{"compound": "H3PO4-assisted hydrolysis of the Si–Si bond in the silicon cluster model Si(SiH3)F2-SiH3 in aqueous solution", "system": "1 M etchant, 3 more waters treated explicitly, associative channel", "method": "ωB97M-V/C-PCM//B3LYP-D4", "remark": "this method missed its lab check", "G(reactant complex) − G(separated reactants) at 25 °C [kJ/mol]": 16.0, "G_rel of the Si–O bond-forming, H-transfer transition state TS1 (25 °C, zero at separated reactants) [kJ/mol]": 66.4, "relative Gibbs energy of the intermediate adduct (25 °C, separated reactants taken as zero) [kJ/mol]": 46.1, "ΔG(25 °C) for separated reactants → TS2 (2 H transfers accompanying Si–Si cleavage) [kJ/mol]": 89.8, "G(product complex) − G(separated reactants) at 25 °C [kJ/mol]": -96.4}
{"compound": "monoclinic hafnium(IV) oxide", "system": "N_O–Si_Hf, charge +3, on the O site with 3 Hf at 2.04 to 2.14 Å, atom: Si with 4 O at 1.71 to 1.80 Å and 1 N at 1.82 Å, part of the defect", "method": "r²SCAN", "ground-state q_Bader(Si) [e]": 3.16}
{"compound": "single gas-phase pair of neutral Ar and Cu atoms", "system": "state: lowest found, ratio: interaction energy / unscreened nuclear repulsion energy", "method": "scalar-relativistic r2SCAN", "remark": "not checked against measurements", "Coulomb screening function at an internuclear distance of 0.2 Å": 0.261, "Coulomb screening function at an internuclear distance of 0.25 Å": 0.203, "Coulomb screening function at an internuclear distance of 0.3 Å": 0.157, "Coulomb screening function at an internuclear distance of 0.35 Å": 0.123, "Coulomb screening function at an internuclear distance of 0.4 Å": 0.0984, "Coulomb screening function at an internuclear distance of 0.45 Å": 0.0807}
{"compound": "amorphous Ga-Zn-O with Ga:Zn = 5:1", "system": "Ga atom (neighbours O at 1.88, 1.88, 1.90 and 2.28 Å; H at 1.61 Å; nearest metal Ga at 2.97 Å; 1.61 Å from the defect) at an O vacancy holding one H (charge +1; as H on metal; the missing O was bonded to 3 Ga; nearest metals Ga at 1.8 Å, Ga at 2.2 Å, Ga at 2.4 Å, Ga at 3.3 Å and Ga at 3.5 Å)", "method": "HSE06 on r2SCAN geometries", "remark": "such values missed their lab check; a learned potential made the glass", "⁷¹Ga NMR quadrupolar coupling parameter C_Q [MHz]": -12.9, "quadrupole asymmetry parameter η": 0.53}
{"compound": "breaking of the Si-O bond of Si(OH)F2-OH with HF as the aqueous etchant", "system": "1 M etchant, 3 more waters treated explicitly, associative channel", "method": "r2SCAN-D4/SMD//B3LYP-D4", "remark": "this method missed its lab check", "G(reactant complex) − G(separated reactants) at 25 °C [kJ/mol]": 8.1, "G_rel of the Si–F bond-forming, H-transfer transition state TS1 (25 °C, zero at separated reactants) [kJ/mol]": 25.7, "Gibbs energy change from the separated reactants to the first intermediate (adduct) at 25 °C [kJ/mol]": 3.8, "Gibbs free energy of the second transition state (H transfer) relative to the separated reactants at 25 °C [kJ/mol]": 4.4, "ΔG(separated reactants → adduct Int2) at 25 °C [kJ/mol]": 5.1, "G(product complex) − G(separated reactants) at 25 °C [kJ/mol]": -0.7}
{"compound": "Si3≡C• dangling bond near the SiO2/4H-SiC polar-face interfaces, model 2", "system": "depth 0.9 Å in the 4H-SiC, SiO2 on C-face (000-1), interface 2", "method": "TASK", "remark": "one site in one model; one charge is only metastable; the same calculation in HSE06 failed its lab check", "trap energy ET − EV for the +1/0 transition, with EV of 4H-SiC [eV]": -0.42}
{"compound": "amorphous 3:1:1 indium-gallium-zinc oxide", "system": "O atom (neighbours Ga at 1.86 Å (which has 4 O), Zn at 1.96 Å (3 O), Zn at 2.08 Å (4 O), In at 2.16 Å (5 O); 2.44 Å from the defect) at an O vacancy holding two H (charge 0; as two H on metals; the missing O was bonded to 2 In and 2 Zn; nearest metals Zn at 1.9 Å, In at 2.2 Å, Zn at 2.5 Å, In at 2.5 Å and Zn at 3.0 Å)", "method": "HSE06 on r2SCAN geometries", "remark": "such values missed their lab check; a learned potential made the glass", "¹⁷O NMR quadrupolar coupling parameter C_Q [MHz]": 2.82, "quadrupole asymmetry parameter η": 0.24}
{"compound": "overlayer of CO on Al-terminated Al3Ti(110)", "system": "supercell area of 1.4 nm²", "method": "optB88-vdW//rev-vdW-DF2", "remark": "not checked against measurements", "average adsorption energy per adsorbate at a coverage of 0.7 nm⁻² (negative if bound) [eV]": -1.23, "average adsorption energy per adsorbate at a coverage of 2.1 nm⁻² (negative if bound) [eV]": -1.16, "average adsorption energy per adsorbate at a coverage of 4.3 nm⁻² (negative if bound) [eV]": -1.03}